First-principles data

| Compound | Space group | Case | Method | Remark | Result |
|---|---|---|---|---|---|
| bare Rh(111) | - | Si atom (bonded to 2 N and 2 C) of intact adsorbed SiMe2(NMe2)2, coverage 1.01 per nm² | r²SCAN+rVV10 | - | internuclear distance of the silicon-nitrogen bond 1.80 angstrom; minimum bond distance r_min(Si–C) 1.85 angstrom; max. Si-C bond distance 1.88 angstrom; perpendicular height above the outermost heavy atom of the adsorbate-free substrate 3.1 angstrom |
| beta-trisilicon tetranitride | P6₃/m | Sb at the N position, on the N site with 3 Si neighbours at a mean 1.74 Å, net spin 1 μB at charge -3 and 0 μB at charge -4 | DD-r²SCAN + one-dimensional multiphonon theory with HSE06 coupling | it has rearranged away from the named sites; one charge is never the lowest (negative U); an unsure charge correction; the repulsion is overstated; such values missed their lab check badly, and real capture can be far faster | direct non-radiative multiphonon capture cross-section for electrons at 300 K, defect initially in charge state -3 1.2e-21 cm² |
| bare W(110) surface | - | reaction Hf(OtBu)4 → C16H35HfO4* + H* (by C-H scission; Hf(OtBu)4 = tetrakis(tert-butoxo)hafnium) at a full inhibitor layer of trimethoxy(propyl)silane (bound by Si(nPr)(OMe)3 → SiC5H13O2* + CH2O* + ½ H2; 2.0 per nm²), 1.48 nm² cell | optB88-vdW//r²SCAN+rVV10 | not checked against measurements; an unconfirmed saddle; the inhibitors move aside, over an unknown barrier | energy of the transition state with respect to the separated reactants 0.64 eV; transition-state energy relative to the adsorbed state 2.06 eV; transition-state destabilization by the inhibitor (positive if raised), inhibited minus uninhibited surface at their respective best sites 3.00 eV |
| transition state of the gas-phase oxidative addition Rh(Me-amd)(CO) + H2O → RhH(Me-amd)(OH)(CO) | - | singlet path; Me-amd: N,N'-dimethylacetamidinate | ωB97X-D3(BJ) | - | absolute value of the imaginary frequency 1000 cm⁻¹; net charge of the first reactant fragment from Hirshfeld population analysis 0.19 e |
| sixth transition state in the aqueous cleavage of the Si-N bond of Si(NH2)2(OH)-NHSiH3 (a cluster model of silicon nitride) by H2SO4 | - | 3 further explicit waters, etchant at 1 mol/L, its parts already together, associative path; at this point: Si-N breaks | B3LYP-D4/C-PCM | - | length of the Si–N bond to the leaving group 2.763 angstrom; absolute value of the imaginary frequency 101 cm⁻¹ |
| clean Si-Co-Si trilayer-terminated CoSi₂(111) | - | F atom (bonded to C; one of 2 alike) of intact adsorbed CF2, coverage 0.91 per nm² | PBEsol ΔSCF on r²SCAN+rVV10 geometries | not checked against measurements; at best metastable, as a reacted form is lower | F 1s binding energy shift relative to F bonded to C in gas-phase CF₂ (work function of the adsorbate-free surface added) -4.59 eV |
| bare TiN(100) | - | ordered monolayer of the thiol C2H6S (R-SH → RS* + ½ H2, R = ethyl), 3.74 molecules per nm², 1 per cell | rev-vdW-DF2 | not checked against measurements | ΔE_rxn per molecule (vs uncoated surface + gas, negative if favourable) -1.24 eV; areal reaction energy ΔE/A (uncoated surface and gas as reference, ΔE < 0 favorable) -4.6 eV/nm²; surface work function prior to functionalisation 3.20 eV |
| Rh(cyclo[CCHCHCHCH])(C2H4)2 adsorbed on Si-terminated MnP-type RhSi(011) (axes b < a < c) | - | - | RPBE//rev-vdW-DF2 | the same calculation in rev-vdW-DF2 missed its lab check | energy of formation from Rh(s), CH₄(g) and H₂(g) 11.69 eV |
| amorphous In-Zn oxide (In:Zn = 1:2) | - | O atom (bonded to 1 In and 2 Zn; 2.53 Å from the defect) at an O vacancy holding two H (charge 0; as two H on metals; the missing O was bonded to 4 In; nearest metals In at 2.3 Å, In at 2.6 Å, In at 2.6 Å, In at 2.8 Å and Zn at 3.0 Å) | r²SCAN | not checked against measurements; a learned potential made the glass; with the core hole its sign may differ | ΔE_B(O 1s, initial state) with respect to the pristine-film O average 0.08 eV; initial-state chemical shift of the O 1s XPS binding energy from the same atom's defect-free value -0.12 eV |
| densified amorphous SiO₂ network | - | one HF molecule, at one cell's lowest site, centred 2.6 Å from the nearest atom of the undisturbed glass, closest contact H to O 1.85 Å | r²SCAN on r²SCAN+rVV10 geometries | not checked against measurements; the glass is a bond-switching model | E_sol (vs. free gas, < 0 if bound) -0.31 eV |
| a-In–Ga–Zn–O with cation ratio In:Ga:Zn = 10:1:1 | - | In atom (with a share of the trapped electrons; neighbours O at 2.19, 2.23, 2.27, 2.34 and 2.53 Å; nearest metal In at 2.77 Å; 3.47 Å from the defect) at interstitial H (charge -1; as a hydroxyl; nearest metals In at 2.5 Å, In at 2.6 Å, In at 2.8 Å, In at 2.8 Å and Zn at 3.4 Å) | LAK on r²SCAN geometries | such values missed their lab check, which had only other elements; a learned potential made the glass; it may ionize in a larger cell; metals trap two of the electrons, and in HSE06 such forms are almost never as stable as charge +1 | nuclear quadrupole interaction constant C_Q(¹¹⁵In) -182 MHz; asymmetry η_Q of the quadrupole coupling tensor 0.67 |
| (001)-oriented monoclinic HfO₂ between (001)-oriented Ti₃AlC electrodes | - | added O atom (bonded to 6 Ti at 2.02 to 2.11 Å; 2.1 Å into the electrode from the electrode's outer plane) at O on C's site (2.1 Å into the electrode from the electrode's outer plane) in a stack | LAK ΔSCF on r²SCAN geometries | atoms' shifts narrowly missed their lab check; one small model of the interface; the stack's own moments are left out | Fermi-level-referenced O 1s binding energy (calibrated with one measured line) 532.29 eV |
| fluorine-on-oxygen substitutional defect in amorphous indium-gallium-zinc oxide (In:Ga:Zn molar ratio of 2:1:3) | - | at an O site originally bonded to In at 2.10 Å, In at 2.10 Å, Zn at 2.17 Å, In at 2.26 Å, Fermi level at the conduction band minimum, against ½F2 and ½O2 | DD-PBE0 | a learned potential made the glass; not checked against measurements; one site in one model | defect formation energy, q = +1 -1.06 eV; defect formation energy, q = -1 0.92 eV |
| MoF₅* → MoF₄* + F* on the Mo/N-terminated β-Mo₂N(001) surface | - | - | harmonic transition-state theory on rev-vdW-DF2 | this method missed its lab check on barriers; it probably has a faster way to split | log10(k_1/s⁻¹), forward step, T = 200 °C 3.6; log10(k_1/s⁻¹), forward step, T = 300 °C 5.3; log10(k_1/s⁻¹), forward step, T = 400 °C 6.5; base-10 logarithm of the per-site reverse rate constant in s⁻¹ at 300 °C and unit coverages 1.9; log10 of the probability of reaction per surface impingement from the gas at 300 °C 0.0 |
| hydroxylated monoclinic-phase HfO₂(1̄11) with a terminal OH density of 2.3 nm⁻², a bridging OH density of 2.3 nm⁻² and 2.3 H₂O per nm² | - | etch step *Hf + *OH + HF(g) + NH3(g) → *Hf-F + H2O(g) + NH3(g) (HF turning OH into H2O, with NH3 as the proton's relay), 1.31 nm² cell | rev-vdW-DF2//r²SCAN+rVV10 | not checked against measurements; a higher saddle may lie on the way; the product is barely a minimum; the saddle covers only a later part of the step; the saddle covers only part of the step | backward barrier from the adsorbed product state 0.01 eV |
| (0001)-oriented Ru with a (2×2) superstructure of hcp-bound O (one O per four surface Ru atoms) | - | RuO4 adsorbed, 1.01 nm² cell | r²SCAN+rVV10 | a lower, reacted state exists | Δμ per cell on adsorption (positive for positive end outward) -0.20 e Å; ΔWF upon adsorption 0.36 eV; ZPE correction to the adsorption energy -0.02 eV; adsorption entropy from harmonic vibrational frequencies at 250 °C and 1 bar -173 J/(mol K) |